{"compound": "Zr5P2S4", "space_group": "R-3m", "system": "neutral Zr vacancy (site 3 of 3), 33-atom cell, from the pure elements", "method": "LDA", "remark": "doubtful: it includes the strain energy of another functional's geometry", "formation energy [eV]": 5.99}
{"compound": "AgGa6Sn", "space_group": "P4/mmm", "system": "neutral tin vacancy, 32-atom supercell, referenced to the pure elements", "method": "HSE06", "remark": "doubtful: it includes the strain energy of another functional's geometry", "formation energy [eV]": 0.33}
{"compound": "Ga5Al3P8", "space_group": "Cm", "system": "neutral phosphorus vacancy (site 5 of 8), 32-atom supercell, referenced to the pure elements", "method": "HSE06", "remark": "doubtful: it includes the strain energy of another functional's geometry", "formation energy [eV]": 3.61}
{"compound": "WMoSe3Te", "space_group": "P-6m2", "system": "neutral antisite tellurium on the tungsten sublattice, 48-atom supercell, referenced to the pure elements", "method": "vdW-DF2", "remark": "doubtful: it includes the strain energy of another functional's geometry", "formation energy [eV]": 5.77}
{"compound": "Sc6BSe5", "space_group": "C2/m", "system": "neutral Se interstitial, 36-atom cell, from the pure elements", "method": "PBEsol", "formation energy [eV]": 2.25}
{"compound": "WMo5N3", "space_group": "P3m1", "system": "neutral tungsten vacancy, 36-atom supercell, referenced to the pure elements", "method": "PBEsol", "formation energy [eV]": 1.99}
{"compound": "UBiTe", "space_group": "P4/nmm", "system": "neutral antisite bismuth on the uranium sublattice, 24-atom supercell, referenced to the pure elements", "method": "r2SCAN", "remark": "doubtful: it includes the strain energy of another functional's geometry", "formation energy [eV]": 2.64}
{"compound": "Pt3Ni5Ge5Si3", "space_group": "Cm", "system": "neutral germanium vacancy (site 2 of 4), 32-atom supercell, referenced to the pure elements", "method": "r2SCAN", "formation energy [eV]": 1.41}
{"compound": "La4Rh3", "space_group": "I-43d", "system": "neutral Rh interstitial, 28-atom cell, Rh-rich", "method": "PET-OMat-S (machine-learned potential)", "formation energy [eV]": 0.12}
{"compound": "Rb4IrO4", "space_group": "C2/m", "system": "neutral rubidium vacancy (6-fold site), 36-atom supercell, referenced to the pure elements", "method": "r2SCAN", "formation energy [eV]": 2.06}
{"compound": "LaAu4ZnAl2", "space_group": "R-3m", "system": "neutral antisite aluminum on the gold sublattice (4-fold site), 32-atom supercell, referenced to the pure elements", "method": "r2SCAN", "formation energy [eV]": 0.86}
{"compound": "Mn12Ge5", "space_group": "R32", "system": "neutral antisite manganese on the germanium sublattice (10-fold site), supercell of 34 atoms, under manganese-rich conditions", "method": "r2SCAN", "formation energy [eV]": 1.39}
{"compound": "GaAl4P2As3", "space_group": "I-4m2", "system": "neutral antisite gallium on the aluminum sublattice (next to 2 As and 2 P), 50-atom supercell, referenced to the pure elements", "method": "r2SCAN", "formation energy [eV]": 0.41}
{"compound": "KCdN3O6", "space_group": "R3", "system": "neutral nitrogen vacancy, 33-atom supercell, referenced to the pure elements", "method": "HSE06", "formation energy [eV]": 1.20}
{"compound": "Ag6Al5", "space_group": "Cm", "system": "neutral silver vacancy (site 1 of 6), supercell of 33 atoms, under aluminum-rich conditions", "method": "r2SCAN+D4", "remark": "doubtful: it includes the strain energy of another functional's geometry", "formation energy [eV]": 0.68}
{"compound": "InAl2BP4", "space_group": "R3m", "system": "neutral oxygen interstitial defect, 32-atom supercell, referenced to the pure elements", "method": "PBEsol", "formation energy [eV]": -3.69}
{"compound": "Sr2Pd4GeAs3", "space_group": "P-4m2", "system": "neutral arsenic vacancy (4-fold site), 30-atom supercell, referenced to the pure elements", "method": "HSE06", "remark": "doubtful: it includes the strain energy of another functional's geometry", "formation energy [eV]": 1.37}
{"compound": "CdZn5Te6", "space_group": "R3", "system": "neutral Te vacancy (site 3 of 4), 24-atom cell, from the pure elements", "method": "r2SCAN", "formation energy [eV]": 3.39}
{"compound": "Ga3AlP2As2", "space_group": "Cmm2", "system": "neutral Al-on-As antisite, 32-atom cell, from the pure elements", "method": "PBEsol", "formation energy [eV]": 3.00}
{"compound": "NbMoN2", "space_group": "Pmma", "system": "neutral nitrogen vacancy (next to 4 Mo and 2 Nb), 32-atom supercell, referenced to the pure elements", "method": "PBEsol", "formation energy [eV]": 2.53}
{"compound": "Rb2LiTiCl6", "space_group": "P-3m1", "system": "neutral Rb vacancy, 30-atom cell, from the pure elements", "method": "BEEF-vdW", "remark": "doubtful: it includes the strain energy of another functional's geometry", "formation energy [eV]": 2.92}
{"compound": "Mg3Ag2Al7", "space_group": "R-3m", "system": "neutral antisite aluminum on the silver sublattice, 48-atom supercell, referenced to the pure elements", "method": "HSE06", "remark": "doubtful: it includes the strain energy of another functional's geometry", "formation energy [eV]": 0.73}
{"compound": "BaSrCu2S2F2", "space_group": "P4mm", "system": "neutral copper vacancy, 32-atom supercell, referenced to the pure elements", "method": "r2SCAN", "formation energy [eV]": 0.28}
{"compound": "WRu3Si2", "space_group": "P4/mmm", "system": "neutral ruthenium vacancy (13-fold site), 24-atom supercell, referenced to the pure elements", "method": "PBEsol", "remark": "doubtful", "formation energy [eV]": 2.75}